Computed values

Task: estimate the GGA-PBE result for NiWNb2Mo4 (P4/mmm) (+1% biaxial strain in the (001) plane).
Answer: Fermi-level density of states 1.268 states/eV per atom and average of the two in-plane principal stresses (tension taken as positive) 3.435 GPa

Q: What does GGA-PBE give for cubic perovskite lead hafnate?
A: The CBM effective mass is 0.27 m_0.

Q: What does GGA-PBE give for Hf<sub>7</sub>NbN<sub>8</sub> (C2/m, no. 12) (remark: doubtful: it includes the strain energy of another functional's geometry)?
A: The E<sub>f</sub> is -1.65 eV atom⁻¹.

Q: What does GFN1-xTB (tight binding) give for Al3PAs2 (P3m1)?
A: The elastic tensor component C<sub>44</sub> is 26.98 GPa.

Q: What does r²SCAN give for Cd<sub>2</sub>HgSeTe<sub>2</sub> (P3m1, no. 156) (under biaxial strain of +0.75% in the (0001) plane)?
A: The a is 4.596 angstrom, the cell parameter along the c axis is 11.03 angstrom, the calculated density is 6.254 g cm⁻³, the average nearest-neighbor distance ⟨d<sub>NN</sub>⟩ is 2.757 angstrom, the shortest Te–neighbor distance in the first coordination shell is 2.825 angstrom and the longest Te–neighbour distance in the first coordination sphere is 2.844 angstrom.

Task: estimate the GGA-PBE result for yttrium orthoaluminate (YAlO<sub>3</sub>) (R-3c, no. 167).
Answer: energy relative to the I4/mcm phase -21.70 meV/atom

In the lab, unstrained WO3 (P21/c) shows a smallest direct gap of 3.5 eV (direct optical gap, photoelectrochemical).
Q: What does PBE0@PBE give for α-tungsten(VI) oxide (P4/nmm, no. 129) (under biaxial strain of -1% in the (100) plane)?
A: The calculated direct band gap is 2.831 eV.

Task: estimate the revTPSS result for IrRhCo<sub>2</sub> (P3m1, no. 156) (remark: doubtful: the average over energy may be far from the value at the Fermi level itself, and can even change the other way).
Answer: mean density of states in a window of roughly ±0.2 eV centred on E<sub>F</sub> 1.025 states/eV per atom